Computed values

CInYb3 (Pm-3m) was studied in r²SCAN, where its mean Bader basin volume (Yb) equals 17.9 Å³, its mean Bader basin volume (In) equals 44.5 Å³ and its mean Bader basin volume (C) equals 18.6 Å³.

Within r2SCAN+rVV10, Br6KRb2Sb (P21/c) is found to have a mean Bader basin volume (Rb) of 29.5 Å³, a mean Bader basin volume (K) of 21.1 Å³, a mean Bader basin volume (Sb) of 20.2 Å³ and a mean Bader basin volume (Br) of 43.5 Å³.

Within r²SCAN, IrRuScTa (F-43m) is found to have a mean Bader basin volume (Sc) of 9.2 Å³, a mean Bader basin volume (Ta) of 13.8 Å³, a mean Bader basin volume (Ru) of 19.0 Å³ and a mean Bader basin volume (Ir) of 22.4 Å³.

Within r2SCAN+rVV10, Br6Cs2SbTl (P21/c) is found to have a mean Bader basin volume (Cs) of 40.4 Å³, a mean Bader basin volume (Tl) of 30.4 Å³, a mean Bader basin volume (Sb) of 20.3 Å³ and a mean Bader basin volume (Br) of 41.7 Å³.

Within r2SCAN+rVV10, Tl2Ge2S5 (C2/c) is found to have a mean Bader basin volume (Tl) of 30.3 Å³, a mean Bader basin volume (Ge) of 12.6 Å³ and a mean Bader basin volume (S) of 29.7 Å³.

B10Ca2Ni (Pbam) was studied in r²SCAN, where its mean Bader basin volume (Ca) equals 12.2 Å³, its mean Bader basin volume (Ni) equals 11.5 Å³ and its mean Bader basin volume (B) equals 9.4 Å³.

Within r2SCAN+U, AgO9Pu2Rb3 (P-3m1) is found to have a mean Bader basin volume (Rb) of 22.5 Å³, a mean Bader basin volume (Ag) of 17.1 Å³, a mean Bader basin volume (Pu) of 13.2 Å³ and a mean Bader basin volume (O) of 14.1 Å³.

RbMnSb (P4/nmm) was studied in r2SCAN+rVV10, where its mean Bader basin volume (Rb) equals 30.5 Å³, its mean Bader basin volume (Mn) equals 17.1 Å³ and its mean Bader basin volume (Sb) equals 45.5 Å³.

O2S2Sc3 (C2/m) was studied in r²SCAN, where its mean Bader basin volume (Sc) equals 9.7 Å³, its mean Bader basin volume (O) equals 14.3 Å³ and its mean Bader basin volume (S) equals 26.9 Å³.

Within r2SCAN+rVV10, NaSnAsSe3 (P21/m) is found to have a mean Bader basin volume (Na) of 9.6 Å³, a mean Bader basin volume (Sn) of 23.5 Å³, a mean Bader basin volume (As) of 18.8 Å³ and a mean Bader basin volume (Se) of 32.1 Å³.

Within r²SCAN, B2GaRh5Sc2 (P4/mbm) is found to have a mean Bader basin volume (Sc) of 9.8 Å³, a mean Bader basin volume (Rh) of 16.9 Å³, a mean Bader basin volume (Ga) of 12.2 Å³ and a mean Bader basin volume (B) of 7.5 Å³.

Co3SiTa2 (P63/mmc) was studied in r²SCAN, where its mean Bader basin volume (Ta) equals 13.5 Å³, its mean Bader basin volume (Co) equals 11.9 Å³ and its mean Bader basin volume (Si) equals 12.3 Å³.

Cu2NiSiO5 (C2/m) was studied in r2SCAN+U, where its mean Bader basin volume (Cu) equals 11.5 Å³, its mean Bader basin volume (Ni) equals 9.2 Å³, its mean Bader basin volume (Si) equals 2.9 Å³ and its mean Bader basin volume (O) equals 13.2 Å³.

CuSb2Xe2F16 (P21/c) was studied in r2SCAN+U+rVV10, where its mean Bader basin volume (Cu) equals 8.8 Å³, its mean Bader basin volume (Sb) equals 8.2 Å³, its mean Bader basin volume (Xe) equals 31.5 Å³ and its mean Bader basin volume (F) equals 15.3 Å³.

Within r²SCAN, Sc4Pt2AuZn (R-3m) is found to have a mean Bader basin volume (Sc) of 10.7 Å³, a mean Bader basin volume (Pt) of 28.8 Å³, a mean Bader basin volume (Au) of 26.6 Å³ and a mean Bader basin volume (Zn) of 19.2 Å³.

Within r²SCAN, AlB2Na3O6 (P-3m1) is found to have a mean Bader basin volume (Na) of 8.5 Å³, a mean Bader basin volume (Al) of 3.2 Å³, a mean Bader basin volume (B) of 1.6 Å³ and a mean Bader basin volume (O) of 15.8 Å³.

AgCa5Pd4 (P4/mmm) was studied in r²SCAN, where its mean Bader basin volume (Ca) equals 13.8 Å³, its mean Bader basin volume (Pd) equals 30.1 Å³ and its mean Bader basin volume (Ag) equals 32.6 Å³.

CoPdSnTi (I-4m2) was studied in r²SCAN, where its mean Bader basin volume (Ti) equals 10.3 Å³, its mean Bader basin volume (Co) equals 14.5 Å³, its mean Bader basin volume (Pd) equals 18.6 Å³ and its mean Bader basin volume (Sn) equals 18.2 Å³.

Within r2SCAN+rVV10, SnTe (stannous telluride) (Cmcm) is found to have a mean Bader basin volume (Sn) of 26.3 Å³ and a mean Bader basin volume (Te) of 37.0 Å³.

Within r²SCAN, BiP2Zr5 (I4/mcm) is found to have a mean Bader basin volume (Zr) of 17.0 Å³, a mean Bader basin volume (Bi) of 31.9 Å³ and a mean Bader basin volume (P) of 21.2 Å³.

Within r2SCAN+rVV10, C12H14O2 (P-1) is found to have a mean Bader basin volume (C) of 9.9 Å³, a mean Bader basin volume (H) of 6.1 Å³ and a mean Bader basin volume (O) of 15.9 Å³.

Within r²SCAN, svyatoslavite (CAS2) is found to have a mean Bader basin volume (Ca) of 12.8 Å³, a mean Bader basin volume (Al) of 3.5 Å³, a mean Bader basin volume (Si) of 2.8 Å³ and a mean Bader basin volume (O) of 18.2 Å³.

Within r2SCAN+rVV10, Am2I3O (C2/m) is found to have a mean Bader basin volume (Am) of 22.3 Å³, a mean Bader basin volume (O) of 15.3 Å³ and a mean Bader basin volume (I) of 44.1 Å³.

Within r2SCAN+rVV10, KSb2Se6Th (P21/c) is found to have a mean Bader basin volume (K) of 20.8 Å³, a mean Bader basin volume (Th) of 21.1 Å³, a mean Bader basin volume (Sb) of 23.8 Å³ and a mean Bader basin volume (Se) of 30.9 Å³.

PtBe5 (F-43m) was studied in r²SCAN, where its mean Bader basin volume (Pt) equals 31.9 Å³ and its mean Bader basin volume (Be) equals 2.2 Å³.

Within r2SCAN+U, MgNiF5 (P21/c) is found to have a mean Bader basin volume (Mg) of 4.7 Å³, a mean Bader basin volume (Ni) of 7.1 Å³ and a mean Bader basin volume (F) of 13.4 Å³.

Within r²SCAN, F6InRb2Tl (Fm-3m) is found to have a mean Bader basin volume (Rb) of 29.6 Å³, a mean Bader basin volume (Tl) of 26.9 Å³, a mean Bader basin volume (In) of 11.0 Å³ and a mean Bader basin volume (F) of 17.8 Å³.

Within r²SCAN, Ag5Al3La2 (P-4m2) is found to have a mean Bader basin volume (La) of 24.0 Å³, a mean Bader basin volume (Ag) of 23.8 Å³ and a mean Bader basin volume (Al) of 17.0 Å³.

Rb2CrI2Cl2 (Cmce) was studied in r2SCAN+U+rVV10, where its mean Bader basin volume (Rb) equals 27.7 Å³, its mean Bader basin volume (Cr) equals 12.5 Å³, its mean Bader basin volume (I) equals 54.2 Å³ and its mean Bader basin volume (Cl) equals 28.5 Å³.

Hf2MgSc2 (P-3m1) was studied in r²SCAN, where its mean Bader basin volume (Sc) equals 17.4 Å³, its mean Bader basin volume (Mg) equals 27.8 Å³ and its mean Bader basin volume (Hf) equals 27.0 Å³.

Within r2SCAN+rVV10, C12H7N3OS (Cc) is found to have a mean Bader basin volume (C) of 9.7 Å³, a mean Bader basin volume (H) of 6.3 Å³, a mean Bader basin volume (O) of 17.8 Å³, a mean Bader basin volume (N) of 18.3 Å³ and a mean Bader basin volume (S) of 25.2 Å³.

Within r2SCAN+U, BrCu3F4 (P-1) is found to have a mean Bader basin volume (Cu) of 11.4 Å³, a mean Bader basin volume (Br) of 28.9 Å³ and a mean Bader basin volume (F) of 12.9 Å³.